Calculated properties

With PBEsol, we obtain for Cs3KRb2Au3Cl3 (Cm) a conduction-band effective mass of 0.43 m_e.
Calculations on Al3In2P4Sb (P1) with PBEsol yield a K_0 of 71 GPa.
Calculations on B20 NiSi (P213) (-2% biaxial strain in the (001) plane) with PBEsol yield a N(E) within ~0.2 eV of E_F of 0.314 states/eV per atom, an energy relative to the unstrained structure of 4.601 meV/atom and a mean biaxial stress (tension positive) of -2.750 GPa.
With optPBE-vdW, we obtain for AgZn2AlTe4 (I-42m) a conduction-band effective mass of 0.08 m_e.
Calculations on Ca2IrRhN2 (Pmmm) with LDA yield a N(E) within ~0.2 eV of E_F of 0.404 states/eV per atom.
Calculations on Al3PAs2 (Imm2) ((001) plane strained biaxially by -3%) with PBEsol (remark: without LO-TO splitting) yield a highest optical phonon frequency at Γ of 433 cm⁻¹.
Calculations on AcAlTe2 (P21/m) with r²SCAN+SOC yield a mean atomic volume of 31.8 Å³ per atom.
With PBEsol, we obtain for MgSiO3 (C2/m) a shear sound speed (polycrystalline) of 5.029 km/s and a θ_D^el of 769.6 K. When MgSiO3 (bridgmanite, Pnma) is measured, the transverse speed of sound is 6.69 km/s. When MgSiO3 (phase not stated) is measured, the Debye temperature is 710 K.
Calculations on YBiO2I2 (P4mm) with HSE06+D3(BJ) yield a theoretical band gap of 2.76 eV.
With HSE06, we obtain for MgSi2 (R-3m) (on the lattice of MgGe2) a N(E) within ~0.2 eV of E_F of 0.244 states/eV per atom and a mean carrier speed at the Fermi energy of 7.684 10⁵ m/s.
Calculations on Na2Li2PtO4 (C2/m) with SevenNet-0 (machine-learned potential) (remark: without LO-TO splitting) yield a highest optical phonon frequency at Γ of 569 cm⁻¹.
With HSE06, we obtain for chalcopyrite ZnSiAs2 an E_form of -0.29 eV per atom. In experiments on it, the formation enthalpy is -92.9 kJ/mol.